Simulation summary

BaMnS2 [#62] (element: S) was studied in r²SCAN, where its avg. screening shift (S 2p3/2) equals 0.72 eV.